Computed values

| Formula | Space group | System | Method | Result |
|---|---|---|---|---|
| CdPb3Cu2O6 | P4mm | - | r2SCAN meta-GGA | total magnetic moment per atom 0.03 μ_B/atom |
| indium aluminum oxide In3AlO6 | R3, No. 146 | -1.6% biaxial strain parallel to (0001) | PET-OMat-S (machine-learned potential) | average volume per atom 11.8 Å^3/atom |